Simulation summary

At the MACE-MPA-0 (machine-learned potential) level, a neutral Cr vacancy in Ti2CrN3 (P-3m1) (48-atom supercell, referenced to the pure elements) shows an E_f of 0.6 eV.

At the DFT (PBEsol) level, a neutral In vacancy in In2CuMnS4 (I-42m) (32-atom cell, from the pure elements) shows an E_f of -0.5 eV.

According to DFT (PBEsol), neutral Ti on the Al site in HfTi5AlC3 (R3m) (40-atom supercell, referenced to the pure elements) has an E_f of 1.3 eV.

At the r2SCAN meta-GGA level, a neutral Cu vacancy (next to 1 Au, 1 Cu, 1 Pd and 5 Sn) in PdAu3Cu3Sn5 (Cm) (36-atom supercell, referenced to the pure elements) shows an E_f of 0.4 eV.

At the SCAN+rVV10 level, a neutral Cl vacancy in KTlCl2 (P4/mmm) (32-atom supercell, referenced to the pure elements) (remark: doubtful: it includes the strain energy of another functional's geometry) shows an E_f of 4.1 eV.

At the r2SCAN meta-GGA level, neutral Se on the S site in MoVS2Se2 (P-6m2) (24-atom supercell, referenced to the pure elements) (remark: doubtful: it includes the strain energy of another functional's geometry) shows an E_f of 0.3 eV.

At the HSE06 hybrid DFT level, neutral Si on the Pd site (11-fold site) in SrPd6Si4 (P-6m2) (33-atom supercell, referenced to the pure elements) (remark: doubtful: it includes the strain energy of another functional's geometry) shows an E_f of 2.7 eV.

According to HSE06 hybrid DFT, neutral P on the Ge site in PbGeP2O8 (C2/c) (48-atom supercell, referenced to the pure elements) (remark: doubtful: it includes the strain energy of another functional's geometry) has an E_f of 2.9 eV.

According to MACE-MPA-0 (machine-learned potential), a neutral Br vacancy in a sheet of yttrium bromide (32-atom host supercell, Br-rich regime) has an E_f of 2.9 eV.

According to HSE06 hybrid DFT, neutral Pt on the Ga site (4-fold site) in ordered LaPt2Ga1.5Al0.5 (P-4m2) (30-atom supercell, referenced to the pure elements) (remark: doubtful: it includes the strain energy of another functional's geometry) has an E_f of 0.5 eV.

At the SOGGA level, neutral Al on the Fe site in CaFe2Al3 (Cmcm) (24-atom supercell, referenced to the pure elements) (remark: doubtful: it includes the strain energy of another functional's geometry) shows an E_f of -0.2 eV.

According to DFT (PBEsol), a neutral Pb vacancy (site 1 of 2) in Pb4SnTe5 (Immm) (30-atom supercell, referenced to the pure elements) has an E_f of 1.6 eV.

At the r2SCAN meta-GGA level, a neutral Al vacancy (site 2 of 6) in Al3PSb2 (P3m1) (36-atom cell, from the pure elements) shows an E_f of 4.0 eV.

According to DFT-LDA, a neutral In vacancy (next to 2 Hg and 4 Te) in In4HgTe3 (P2/c) (32-atom supercell, referenced to the pure elements) (remark: doubtful: it includes the strain energy of another functional's geometry) has an E_f of 0.8 eV.

According to DFT (PBEsol), a neutral Mg vacancy (next to 2 Ga and 10 Mg) in Mg14GaSn (P-6m2) (32-atom supercell, referenced to the pure elements) has an E_f of 0.7 eV.

At the MS1 level, the neutral H interstitial in In6NAs5 (Cm) (36-atom supercell, referenced to the pure elements) (remark: doubtful: it includes the strain energy of another functional's geometry) shows an E_f of 0.3 eV.

At the r2SCAN-L level, a neutral La vacancy in MgLaSn6 (P4/mmm) (32-atom supercell, referenced to the pure elements) (remark: doubtful: it includes the strain energy of another functional's geometry) shows an E_f of 3.1 eV.

According to DFT (PBEsol), a neutral Rh vacancy (site 1 of 5) in MoFeRh14 (P4/mmm) (32-atom supercell, referenced to the pure elements) has an E_f of 2.1 eV.

According to LAK, neutral Al on the Ti site in TiRuNiAl (F-43m) (32-atom supercell, referenced to the pure elements) (remark: doubtful: it includes the strain energy of another functional's geometry) has an E_f of -0.1 eV.

At the DFT (PBEsol) level, neutral Te on the Se site in ordered SnSe0.25Te0.75 (P2/c) (32-atom supercell, referenced to the pure elements) shows an E_f of 0.3 eV.

At the HSE06 hybrid DFT level, a neutral H interstitial in Y2RuNiGa4 (Amm2) (32-atom cell, from the pure elements) (remark: doubtful: it includes the strain energy of another functional's geometry) shows an E_f of -0.4 eV.

At the HSE06 hybrid DFT level, a neutral Hf vacancy in a sheet of HfZrTaSe6 (36-atom supercell, referenced to the pure elements) (remark: doubtful: it includes the strain energy of another functional's geometry) shows an E_f of 3.9 eV.

At the DFT (PBEsol) level, a neutral Se vacancy (site 1 of 8) in ordered Cd0.875Hg0.125Se (P3m1) (48-atom supercell, referenced to the pure elements) shows an E_f of 2.7 eV.

At the r2SCAN+rVV10 level, neutral Ni on the P site in HfNiP (Pnma) (24-atom supercell, referenced to the pure elements) shows an E_f of 1.9 eV.